Calculated properties

According to MACE-MPA-0 (machine-learned potential), ScInGa2O6 (Cm, No. 8) has an E_form of -2.27 eV atom⁻¹.
According to PBEsol, TaRu3O8 (Cmmm, No. 65) has an E_form of -1.59 eV atom⁻¹.
According to PET-OMat-S (machine-learned potential), PbZnTe2 (R-3m, No. 166) has an E_form of -0.28 eV atom⁻¹.
According to SevenNet-0 (machine-learned potential), Hf3ZrSe8 (P-42m, No. 111) has an E_form of -1.15 eV atom⁻¹.
According to r²SCAN+rVV10, plumbous oxide (Cmce, No. 64) (remark: doubtful) has an E_form of -1.34 eV atom⁻¹. When PbO (phase not stated) is measured, the formation enthalpy is -53.05 kcal/mol, or -1.15 eV/atom (298 K).
According to vdW-DF-C09, Hg4GaVO8 (F222) (remark: doubtful: it includes the strain energy of another functional's geometry) has an E_form of -1.33 eV atom⁻¹.
According to PET-OMat-S+D3(BJ) (machine-learned potential), Lu2PCl2Br (P2/m, No. 10) has an E_form of -1.73 eV atom⁻¹.
According to LDA, Ga2Al2N3P (Pmm2, No. 25) has an E_form of -0.89 eV atom⁻¹.
According to revTPSS, ZrCrN2 (P4/mmm) (remark: doubtful: it includes the strain energy of another functional's geometry) has an E_form of -1.11 eV atom⁻¹.
According to MACE-MPA-0 (machine-learned potential), Mg2TiSnO6 (R3) has an E_form of -2.65 eV atom⁻¹.
According to PET-OMat-S (machine-learned potential), Fe3Sb (Pm-3m, No. 221) has an E_form of 0.13 eV atom⁻¹.
At the PBEsol level, AuCu3Sn4 (P2/m, No. 10) shows an E_form of -0.11 eV atom⁻¹.
According to PBEsol, CrMnP2 (Pnnm, No. 58) has an E_form of -0.57 eV atom⁻¹.
At the PBEsol level, GeSi2C2Sn (Imm2, No. 44) (remark: doubtful: it includes the strain energy of another functional's geometry) shows an E_form of 0.34 eV atom⁻¹.
At the PBEsol level, Ag3AuCu2Sn2 (Pm) shows an E_form of -0.01 eV atom⁻¹.
According to revPBE, Sc2In2GaN5 (R3m, No. 160) (remark: doubtful: it includes the strain energy of another functional's geometry) has an E_form of -0.63 eV atom⁻¹.